Simulation summary

orthorhombic WTa3Te2S6 (Imm2, no. 44) by r²SCAN+rVV10 => occupied Te 5p band centre relative to E_F -2.82 eV, sulfur 3p occupation number per atom 4.4, occupied S 3p band centre relative to E_F -3.63 eV